Calculated properties

formula; symmetry; method; result
CoFeSe₄; P2₁/c, no. 14; r2SCAN; "mean atoms-in-molecules (AIM) basin volume for Co 11.0 Å^3; mean atoms-in-molecules (AIM) basin volume for Fe 10.5 Å^3; mean atoms-in-molecules (AIM) basin volume for Se 19.4 Å^3"
CaZn₂Sn₂; C2/m, no. 12; r2SCAN; "mean atoms-in-molecules (AIM) basin volume for Ca 16.1 Å^3; mean atoms-in-molecules (AIM) basin volume for Zn 18.9 Å^3; mean atoms-in-molecules (AIM) basin volume for Sn 31.8 Å^3"
CaIn₂SnBi₂; Pmc2₁, no. 26; r2SCAN+rVV10; "mean atoms-in-molecules (AIM) basin volume for Ca 15.7 Å^3; mean atoms-in-molecules (AIM) basin volume for In 27.7 Å^3; mean atoms-in-molecules (AIM) basin volume for Sn 34.2 Å^3; mean atoms-in-molecules (AIM) basin volume for Bi 37.5 Å^3"
Am₆VO₁₂; R-3, no. 148; r2SCAN; "mean atoms-in-molecules (AIM) basin volume for Am 17.0 Å^3; mean atoms-in-molecules (AIM) basin volume for V 7.0 Å^3; mean atoms-in-molecules (AIM) basin volume for O 13.2 Å^3"
FeCu₅; C2/m, no. 12; r2SCAN; "mean atoms-in-molecules (AIM) basin volume for Fe 11.3 Å^3; mean atoms-in-molecules (AIM) basin volume for Cu 11.7 Å^3"
Pd₆AuZn₂; P4₂/mnm, no. 136; r2SCAN; "mean atoms-in-molecules (AIM) basin volume for Pd 15.6 Å^3; mean atoms-in-molecules (AIM) basin volume for Au 17.7 Å^3; mean atoms-in-molecules (AIM) basin volume for Zn 11.3 Å^3"
Hf₂AgC; Cmcm, no. 63; r2SCAN; "mean atoms-in-molecules (AIM) basin volume for Hf 14.2 Å^3; mean atoms-in-molecules (AIM) basin volume for Ag 22.5 Å^3; mean atoms-in-molecules (AIM) basin volume for C 13.9 Å^3"
Tb2Nb3Ge4; Pnma; r2SCAN; "mean atoms-in-molecules (AIM) basin volume for Tb 16.8 Å^3; mean atoms-in-molecules (AIM) basin volume for Nb 16.6 Å^3; mean atoms-in-molecules (AIM) basin volume for Ge 21.7 Å^3"
Y₂RhCuGa₄; Amm2, no. 38; r2SCAN; "mean atoms-in-molecules (AIM) basin volume for Y 15.4 Å^3; mean atoms-in-molecules (AIM) basin volume for Rh 21.6 Å^3; mean atoms-in-molecules (AIM) basin volume for Cu 16.7 Å^3; mean atoms-in-molecules (AIM) basin volume for Ga 18.4 Å^3"
Ca₂Pd₄Ga₃Al; P-4m2, no. 115; r2SCAN; "mean atoms-in-molecules (AIM) basin volume for Ca 13.9 Å^3; mean atoms-in-molecules (AIM) basin volume for Pd 24.3 Å^3; mean atoms-in-molecules (AIM) basin volume for Ga 17.1 Å^3; mean atoms-in-molecules (AIM) basin volume for Al 9.8 Å^3"
Y₄AgZn₃; R-3m, no. 166; r2SCAN; "mean atoms-in-molecules (AIM) basin volume for Y 17.5 Å^3; mean atoms-in-molecules (AIM) basin volume for Ag 30.6 Å^3; mean atoms-in-molecules (AIM) basin volume for Zn 27.7 Å^3"
Ni₄Be₃Si; R-3m, no. 166; r2SCAN; "mean atoms-in-molecules (AIM) basin volume for Ni 14.3 Å^3; mean atoms-in-molecules (AIM) basin volume for Be 2.1 Å^3; mean atoms-in-molecules (AIM) basin volume for Si 10.7 Å^3"
GdPdTl; P-62m; r2SCAN; "mean atoms-in-molecules (AIM) basin volume for Gd 18.4 Å^3; mean atoms-in-molecules (AIM) basin volume for Pd 23.6 Å^3; mean atoms-in-molecules (AIM) basin volume for Tl 25.9 Å^3"
Ca₂Ag₃; R-3m, no. 166; r2SCAN; "mean atoms-in-molecules (AIM) basin volume for Ca 15.8 Å^3; mean atoms-in-molecules (AIM) basin volume for Ag 31.9 Å^3"
CdCoPu2O8; Cmmm; r2SCAN+U; "mean atoms-in-molecules (AIM) basin volume for Cd 13.8 Å^3; mean atoms-in-molecules (AIM) basin volume for Co 9.4 Å^3; mean atoms-in-molecules (AIM) basin volume for Pu 14.3 Å^3; mean atoms-in-molecules (AIM) basin volume for O 13.1 Å^3"
Y₆Al₂Sb; Immm, no. 71; r2SCAN; "mean atoms-in-molecules (AIM) basin volume for Y 23.2 Å^3; mean atoms-in-molecules (AIM) basin volume for Al 34.5 Å^3; mean atoms-in-molecules (AIM) basin volume for Sb 45.8 Å^3"
PtRh2Te2; Ibam; r2SCAN; "mean atoms-in-molecules (AIM) basin volume for Pt 18.5 Å^3; mean atoms-in-molecules (AIM) basin volume for Rh 17.3 Å^3; mean atoms-in-molecules (AIM) basin volume for Te 20.5 Å^3"
GdB₁₂ (gadolinium dodecaboride); Fm-3m, no. 225; r2SCAN; "mean atoms-in-molecules (AIM) basin volume for Gd 13.8 Å^3; mean atoms-in-molecules (AIM) basin volume for B 7.7 Å^3"
Y₃RhPt₂ZnSn₂; Amm2, no. 38; r2SCAN; "mean atoms-in-molecules (AIM) basin volume for Y 15.0 Å^3; mean atoms-in-molecules (AIM) basin volume for Rh 22.0 Å^3; mean atoms-in-molecules (AIM) basin volume for Pt 28.1 Å^3; mean atoms-in-molecules (AIM) basin volume for Zn 17.3 Å^3; mean atoms-in-molecules (AIM) basin volume for Sn 23.0 Å^3"
NiCu₃; P2/m, no. 10; r2SCAN; "mean atoms-in-molecules (AIM) basin volume for Ni 11.4 Å^3; mean atoms-in-molecules (AIM) basin volume for Cu 11.1 Å^3"
Hf₃Mo₂Pd; Cmmm, no. 65; r2SCAN; "mean atoms-in-molecules (AIM) basin volume for Hf 14.6 Å^3; mean atoms-in-molecules (AIM) basin volume for Mo 21.3 Å^3; mean atoms-in-molecules (AIM) basin volume for Pd 21.9 Å^3"
Rb2HgCdF6; Fm-3m; r2SCAN; "mean atoms-in-molecules (AIM) basin volume for Rb 26.5 Å^3; mean atoms-in-molecules (AIM) basin volume for Hg 17.4 Å^3; mean atoms-in-molecules (AIM) basin volume for Cd 13.7 Å^3; mean atoms-in-molecules (AIM) basin volume for F 15.9 Å^3"
C₂H₃N₅O₂; P2₁/c, no. 14; r2SCAN+rVV10; "mean atoms-in-molecules (AIM) basin volume for C 7.3 Å^3; mean atoms-in-molecules (AIM) basin volume for H 6.0 Å^3; mean atoms-in-molecules (AIM) basin volume for O 15.8 Å^3; mean atoms-in-molecules (AIM) basin volume for N 11.0 Å^3"
NaPH₂ (sodium dihydrogen phosphide); C2/c, no. 15; r2SCAN; "mean atoms-in-molecules (AIM) basin volume for Na 10.2 Å^3; mean atoms-in-molecules (AIM) basin volume for P 30.4 Å^3; mean atoms-in-molecules (AIM) basin volume for H 9.7 Å^3"
AuGa; I4/mcm, no. 140; r2SCAN; "mean atoms-in-molecules (AIM) basin volume for Au 28.9 Å^3; mean atoms-in-molecules (AIM) basin volume for Ga 14.7 Å^3"
Sr₄Ti₄O₁₁; Amm2, no. 38; r2SCAN+U; "mean atoms-in-molecules (AIM) basin volume for Sr 16.0 Å^3; mean atoms-in-molecules (AIM) basin volume for Ti 8.7 Å^3; mean atoms-in-molecules (AIM) basin volume for O 13.0 Å^3"
Co2CuAl3; P4/mmm; r2SCAN; "mean atoms-in-molecules (AIM) basin volume for Co 18.5 Å^3; mean atoms-in-molecules (AIM) basin volume for Cu 17.0 Å^3; mean atoms-in-molecules (AIM) basin volume for Al 5.8 Å^3"
BaAgInSn₂; I4mm, no. 107; r2SCAN; "mean atoms-in-molecules (AIM) basin volume for Ba 29.1 Å^3; mean atoms-in-molecules (AIM) basin volume for Ag 25.3 Å^3; mean atoms-in-molecules (AIM) basin volume for In 28.2 Å^3; mean atoms-in-molecules (AIM) basin volume for Sn 30.5 Å^3"
Eu2Ir3Ga9; Cmcm; r2SCAN; "mean atoms-in-molecules (AIM) basin volume for Eu 17.9 Å^3; mean atoms-in-molecules (AIM) basin volume for Ir 22.6 Å^3; mean atoms-in-molecules (AIM) basin volume for Ga 15.0 Å^3"
V₄Mo₃Ru; Pmmm, no. 47; r2SCAN; "mean atoms-in-molecules (AIM) basin volume for V 10.3 Å^3; mean atoms-in-molecules (AIM) basin volume for Mo 17.4 Å^3; mean atoms-in-molecules (AIM) basin volume for Ru 18.7 Å^3"
Sc₂Zn₁₇; R-3m, no. 166; r2SCAN; "mean atoms-in-molecules (AIM) basin volume for Sc 12.8 Å^3; mean atoms-in-molecules (AIM) basin volume for Zn 15.1 Å^3"
Pr₅Co₂B₆; R-3m, no. 166; r2SCAN; "mean atoms-in-molecules (AIM) basin volume for Pr 26.0 Å^3; mean atoms-in-molecules (AIM) basin volume for Co 16.0 Å^3; mean atoms-in-molecules (AIM) basin volume for B 8.7 Å^3"